Calculated properties

When C on Si's site next to interstitial H in diamond cubic Si [Fd-3m] (net spin 1 μB at charge 0 and 0 μB at charge -1) is calculated with HSE06 + one-dimensional multiphonon theory (remark: such values missed their lab check badly, and real capture can be far faster), the direct nonradiative multiphonon electron capture cross section at T = 300 K, initial charge state 0 is 1.7e-14 cm², the direct nonradiative multiphonon electron capture cross section at T = 150 K, initial charge state 0 is 2.9e-14 cm², the direct nonradiative multiphonon electron capture cross section at T = 450 K, initial charge state 0 is 1.2e-14 cm², the nonradiative electron capture coefficient at 300 K, direct multiphonon emission, for a center initially in charge state 0 is 3.6e-07 cm³/s and the thermal activation energy of σn near 300 K, electron capture at q = 0 is -0.02 eV.
When substitutional N on the O site in beta-Ga2O3 [No. 12] (O site type: 3 × Ga at mean 1.91 Å, spin polarization 1 μB at q = +4 and 0 μB at q = +3) is calculated with HISS + one-dimensional multiphonon theory with HSE06 coupling (remark: it has rearranged away from the named sites; the same atoms are lower as another defect; one charge is never the lowest (negative U); the spin is unsure; other routes probably dominate; depends on where the coupling is taken; such values missed their lab check badly, and real capture can be far faster), the direct nonradiative multiphonon electron capture cross section at T = 300 K, initial charge state +4 is 1.1e-22 cm².
When interstitial H in β-Si3N4 [P63/m] (net spin 1 μB at charge 0 and 0 μB at charge -1, in a metastable form at charge 0) is calculated with r2SCAN + one-dimensional multiphonon theory with HSE06 coupling (remark: one charge is never the lowest (negative U); such values missed their lab check badly, and real capture can be far faster), the direct nonradiative multiphonon electron capture cross section at T = 300 K, initial charge state 0 is 1.4e-19 cm².
When Hg on Si's site in alpha-quartz SiO2 [P3221] (net spin 0 μB at charge 0 and 1 μB at charge -1, in a metastable form at charge 0) is calculated with HISS + one-dimensional multiphonon theory with HSE06 coupling (remark: a lower electronic state was found; one vibration describes it poorly; other routes probably dominate; depends on where the coupling is taken; such values missed their lab check badly, and real capture can be far faster), the direct multiphonon hole capture cross-section at 300 K, charge state -1 is 1.1e-19 cm².